the surface step MoBr* + H* → Mo* + HBr* over Si-terminated MoSi2(112) (tetragonal phase) was studied in r²SCAN+rVV10//rev-vdW-DF2 (remark: this method puts whole depositions too far uphill), where its energy of reaction with all species adsorbed separately equals 2.69 eV.
Within r²SCAN + T-matrix, Ga on C's site in 4H-SiC (P63mc) (4H polytype, hexagonal (h) C site, charge -1) (remark: not checked against measurements; the defect's scattering is probably a little low; a weak resonance can come from the cell's size) is found to have a resonant frequency of phonon–defect scattering of 5.1 THz.